Calculated properties

r²SCAN predicts that orthorhombic Sr$_{2}$BiNbO$_{6}$ in #25 has a calculated E$_{gap}$ of 1.5 eV. AM05 gives rock-salt titanium nitride a calculated E$_{gap}$ of 0.0 eV. When it is measured, the band gap is 0 eV (rock-salt (B1), a metal, no gap). r²SCAN gives tetragonal Mn$_{3}$Fe$_{3}$Zr$_{2}$N$_{2}$ in #115 a calculated E$_{gap}$ of 0.0 eV. LDA gives tetragonal Sr$_{2}$ZrPbO$_{6}$ in #123 a calculated E$_{gap}$ of 2.1 eV.